Calculated properties

DFT-r2SCAN run on TaNi3 (Pmmn) finished: crystal density = 12.36 g/cm^3, E_coh per atom = 5.82 eV/atom, DOS at the Fermi level = 0.59 per eV per atom
r2SCAN+rVV10 run on tetragonal Li2HgPb (P4/mmm, tetragonal) finished: crystal density = 8.93 g/cm^3, formation energy with respect to competing phases = 6 meV per atom, E_coh per atom = 2.11 eV/atom, DOS at the Fermi level = 0.29 per eV per atom
r2SCAN+rVV10 run on orthorhombic Ge7SiAs8Se8 (Fdd2, orthorhombic) finished: crystal density = 4.79 g/cm^3, formation energy with respect to competing phases = 5 meV per atom, E_coh per atom = 3.52 eV/atom
r2SCAN+rVV10 run on orthorhombic CuZrTaS5 (Cmc21, orthorhombic) finished: crystal density = 4.83 g/cm^3, formation energy with respect to competing phases = 48 meV per atom, E_coh per atom = 5.43 eV/atom
r2SCAN+rVV10 run on triclinic CaP3 (P-1, triclinic) finished: crystal density = 2.78 g/cm^3, formation energy with respect to competing phases = -35 meV per atom, E_coh per atom = 3.99 eV/atom, DOS at the Fermi level = 0.01 per eV per atom
DFT-r2SCAN run on syngenite (K2Ca(SO4)2·H2O) finished: crystal density = 2.60 g/cm^3, formation energy with respect to competing phases = -5 meV per atom, E_coh per atom = 4.49 eV/atom; vs experiment: density = 2.58 g/cm³ (syngenite)
DFT-r2SCAN run on chalcopyrite CaGeN2 finished: crystal density = 4.45 g/cm^3, E_coh per atom = 4.68 eV/atom
r2SCAN+rVV10 run on cubic Rb2YInF6 (Fm-3m, cubic) finished: crystal density = 3.91 g/cm^3, formation energy with respect to competing phases = 164 meV per atom, E_coh per atom = 4.66 eV/atom
DFT-r2SCAN run on CaThV2O8 (I-4m2) finished: crystal density = 4.90 g/cm^3, formation energy with respect to competing phases = -64 meV per atom, E_coh per atom = 6.58 eV/atom
r2SCAN+rVV10 run on tetragonal Hg2PI (I-42d, tetragonal) finished: crystal density = 7.22 g/cm^3, E_coh per atom = 1.74 eV/atom
r2SCAN+U+rVV10 run on hexagonal BaSrNi2O6 (P-6m2, hexagonal) finished: crystal density = 5.87 g/cm^3, formation energy with respect to competing phases = 21 meV per atom
DFT-PBEsol run on orthorhombic OsPdAs4 (Fdd2, orthorhombic) finished: crystal density = 9.32 g/cm^3